With MACE-MPA-0 (machine-learned potential), we obtain for ordered CdSn0.5Ge0.5O3 (R3, No. 146) a K0 of 133 GPa.

Calculations on Al2NP (Cm) with DFT (PBEsol) yield a K0 of 117 GPa.

Calculations on ordered SnS0.375Se0.625 (C2/m, No. 12) with PET-MAD-S 1.6 (machine-learned potential) yield a K0 of 52 GPa.

Calculations on RuPtNi2Al4 (R-3m, No. 166) with SevenNet-0 (machine-learned potential) yield a K0 of 178 GPa.

With MACE-MPA-0 (machine-learned potential), we obtain for sodium lanthanum titanate (NaLaTi2O6) (P4/mmm, No. 123) a K0 of 189 GPa.

Calculations on ordered Ge0.25Si0.75O2 (C2/m, No. 12) with DFT (PBEsol) yield a K0 of 276 GPa.

With PET-OMat-S (machine-learned potential), we obtain for Ni2Ge3 (P-3m1, No. 164) (remark: doubtful: it relaxed to a cell whose proportions differ from the given one's by over 8%) a K0 of 111 GPa.

With SevenNet-l3i5 (machine-learned potential), we obtain for Hf3Mo2N5 (Immm) a K0 of 244 GPa.

Calculations on rock-salt manganese monotelluride (Fm-3m, No. 225) with PET-OMat-S (machine-learned potential) (remark: not the ground state) yield a K0 of 48 GPa. When MnTe (P63/mmc) is measured, the bulk modulus is 54 GPa.

With WC, we obtain for zinc-blende Si0.5Ge0.5 a K0 of 82 GPa.

With EAM (force field), we obtain for Fe5Co2Pd2Pt (Amm2) (remark: doubtful: it relaxed to a cell whose proportions differ from the given one's by over 8%) a K0 of 192 GPa.

With SevenNet-0 (machine-learned potential), we obtain for Ni3Si5Sb (P3m1) a K0 of 110 GPa.

With DFT (PBEsol), we obtain for elemental potassium (K) (Im-3m, No. 229) a K0 of 4 GPa. In experiments on it, the bulk modulus is 3.1 GPa (isothermal, static compression).

Calculations on SrBiO2Br (Cmcm, No. 63) with PET-OMat-S+D3(BJ) (machine-learned potential) yield a K0 of 45 GPa.

With MACE-MPA-0 (machine-learned potential), we obtain for InNa3O2 (Pmmm, No. 47) a K0 of 35 GPa.

With PET-OMat-S (machine-learned potential), we obtain for bcc elemental iron (Im-3m, No. 229) (initial structure: BCC) a K0 of 123 GPa. Experimentally, it has a bulk modulus of 160 GPa (approximate).

Calculations on ZnAg3 (Cmmm, No. 65) with PET-MAD-S 1.6 (machine-learned potential) yield a K0 of 85 GPa.

Calculations on Ti3Co3Ge2Si (P-6, No. 174) with SevenNet-0 (machine-learned potential) yield a K0 of 170 GPa.

With Stillinger-Weber (force field), we obtain for ordered CdS0.6Se0.2Te0.2 (Imm2, No. 44) a K0 of 55 GPa.

With SevenNet-l3i5 (machine-learned potential), we obtain for KLaHf2O6 (Pmm2, No. 25) a K0 of 146 GPa.

With PET-OMAD-S (machine-learned potential), we obtain for TaSi5C6 (R3) a K0 of 202 GPa.

Calculations on Sc2GeSiO7 (Cm, No. 8) with rigid-ion Morse (force field) yield a K0 of 161 GPa.

Calculations on ordered ScGa0.5Al0.5O3 (Cm, No. 8) with MACE-MPA-0 (machine-learned potential) yield a K0 of 156 GPa.

With PET-OMAD-S (machine-learned potential), we obtain for SnCd2S3 (I4/mmm) a K0 of 71 GPa.